Simulation summary

PBE run on TaVS₅ (space group Pm), at 5 GPa finished: volume = 19.5 Å³ per atom
PBE+D2 run on SbTe (space group P6₃/mmc) finished: volume = 37.5 Å³ per atom